Simulation summary

RbTaS2 in P63/mmc, (0001) surface by r²SCAN (remark: may be polar) → specific surface energy 1.13 J m⁻²
ordered Cd0.375Zn0.625Br2 in No. 10 by r²SCAN+rVV10 → ΔE_f -0.99 eV per atom
Ge2SeZn in No. 31 by HSE06 → net spin moment 0.00 Bohr magnetons per atom
BiLa8P6S in No. 225 by GGA-PBEsol → volume 27.4 Å³ per atom
Fe8OsAl6Si9 in P-1, temperature: 300, grain: 50 by Boltzmann equation in r²SCAN → average phonon linewidth-to-frequency ratio at 300 K from the Boltzmann transport equation with r2SCAN 0.82 %, relative coherence contribution to the lattice thermal conductivity at 300 K (BTE, r2SCAN) 7.99 %
OsRe14Ru in No. 156 by time-dependent r²SCAN → energy loss at the strongest EEL peak by time-dependent density functional theory 28.8 eV
La6MgIn in Fm-3m by PBEsol with the coupling to phonons → linear specific heat coefficient 49.54 mJ/(mol K²)
MgO4TiV in No. 91 by r²SCAN+U with independent particles and r²SCAN+U's gap → polarization anisotropy of the absorption onset 0.03 eV, IPA optical dielectric constant 6.90, abs. coeff. (589 nm) 5.20 per μm, theoretical maximum solar cell efficiency for a film 30 nm thick 15.4 %